compound  space group  theory  remark  result
CuGaAl  R-3m, No. 166  r²SCAN  -  formation energy with respect to competing phases 13 meV atom⁻¹; density of states at the Fermi level 0.26 per eV per atom
Cd2ZnBeSe4  Pmn21, No. 31  r²SCAN  -  formation energy with respect to competing phases 30 meV atom⁻¹
Pr3SmPd2Sn2O14  C2/m, No. 12  r²SCAN  -  formation energy with respect to competing phases 12 meV atom⁻¹
Hg2GeTe2Se2  C2, No. 5  r2SCAN+rVV10  with spin-orbit coupling  formation energy with respect to competing phases 31 meV atom⁻¹
Pt2In3  P-3m1  r²SCAN  with spin-orbit coupling  formation energy with respect to competing phases 52 meV atom⁻¹
LiPt2  P-3m1  r2SCAN+rVV10  -  formation energy with respect to competing phases 140 meV atom⁻¹; density of states at the Fermi level 0.45 per eV per atom
MnIn17Ga18As35Se  Pm, No. 6  r2SCAN+rVV10  -  formation energy with respect to competing phases 29 meV atom⁻¹
BiW2S4Cl3  P312, No. 149  r²SCAN  with spin-orbit coupling  formation energy with respect to competing phases 32 meV atom⁻¹
KPbBiTeO6  P21, No. 4  r²SCAN  -  formation energy with respect to competing phases 14 meV atom⁻¹
Li3In17N18  Pm, No. 6  r²SCAN  -  formation energy with respect to competing phases 19 meV atom⁻¹
Rh2IrS4  C2/m, No. 12  r2SCAN+rVV10  -  formation energy with respect to competing phases 10 meV atom⁻¹; cohesive energy 5.09 eV per atom; density of states at the Fermi level 0.21 per eV per atom
selenious anhydride  Pbcm, No. 57  r2SCAN+rVV10  -  formation energy with respect to competing phases 32 meV atom⁻¹